When neutral antisite hafnium on the silicon sublattice (next to 6 Hf and 2 Si) in C49 HfSi₂ (Cmcm, #63) (30-atom cell) is calculated with TPSS, the electronic DOS in a window of about ±0.4 eV centered on the Fermi energy is 0.273 states/eV per atom.